Calculated properties

compound  symmetry  theory  colour parameter L*  CIELAB a*  b*  chroma in the CIE L*a*b* colour space
NbNiAuZn  P4mm  r2SCAN  78  2  10  11